DFT results

At the r2SCAN level, Ag substituting for Ru at the Σ3 (111)[1-10] symmetric tilt grain boundary in CsCl-type RuAl (3.24 solute atoms per nm²) (remark: the solute's site lies off the boundary plane) shows a shortest silver-aluminum distance of 2.66 Å, a shortest silver-ruthenium distance of 2.91 Å, a QTAIM (Bader) atomic charge of the Ag solute of -0.88 e and a GB expansion along the plane normal, referenced to the clean GB of 0.10 Å.